Simulation summary

VMoRh₆ (P4/mmm, tetragonal) by r2SCAN => interband ε2 averaged over 800–2500 nm 74